First-principles data

AgMnIO6 (P312), transition: Curie / r²SCAN+U fit to orders / Curie-Weiss temperature by the fit to orders: 40 K / magnon bandwidth by the fit to orders: 10 meV / spin-wave stiffness by the fit to orders: 27 meV Å²
Cu2SrP4 (I4/mmm) / DFT-r2SCAN / volume: 18.5 Å³ per atom
Ba2AsCl (C2/c) / r²SCAN+rVV10 / largest Brillouin figure n⁷p²/ρv: 1669 10⁻⁹ m² s/kg / change of the mean refractive index with pressure: 43.02 10⁻³ per GPa / largest stress-optic coefficient: 20.72 per TPa / largest acousto-optic figure of merit for longitudinal sound: 74.39 10⁻¹⁵ s³/kg
Ga2Ac (P6/mmm) / DFT-r2SCAN / lowest optical vibration at Γ: 71 cm⁻¹ / highest vibration at Γ, without the longitudinal shift: 230 cm⁻¹
FeRbS2 (Immm) / r²SCAN+rVV10 / hole mass in the heaviest direction: 8.75 mₑ / holes' distance to the next band at their edge: 0.33 eV / electrons' least distance to the next band, among the states near their edge: 0.01 eV / holes' least distance to the next band, among the states near their edge: 0.19 eV
GaBr2 (Pnna) / DFT-HSE06 / computed band gap: 3.71 eV
AsOBr (P21/c) / DFT-HSE06 / computed band gap: 2.85 eV
BiRbO2 (C2/c) / DFT-r2SCAN / mean electron effective mass: 0.87 electron masses
Al2Pt2Sr (P4/nmm) / DFT-r2SCAN / volume: 19.8 Å³ per atom
Hf2NaN3 (Cmcm) / DFT-HSE06 / net magnetic moment: 0.00 μB per atom
RhNaCs2F6 (P63mc) / r²SCAN+rVV10 / formation energy: -2.69 eV per atom
Ba2BiScO6 (Fm-3m) / r²SCAN+rVV10 / change of the mean refractive index with pressure: -2.75 10⁻³ per GPa / largest stress-optic coefficient: 3.36 per TPa / largest acousto-optic figure of merit for longitudinal sound: 1.43 10⁻¹⁵ s³/kg / largest Brillouin figure n⁷p²/ρv: 54.0 10⁻⁹ m² s/kg
BiPaO4 (Pnna) / DFT-r2SCAN / volume: 16.8 Å³ per atom
Ti2SbP (P63/mmc) / DFT-r2SCAN / net magnetic moment: 0.00 μB per atom
CdPtLa (P-62m) / DFT-r2SCAN / volume: 23.8 Å³ per atom
AlCsH4 (F-43m) / DFT-r2SCAN / formation energy: -0.27 eV per atom [expt.: AlCsH4 (phase not stated): formation enthalpy = -165 kJ/mol (298 K)]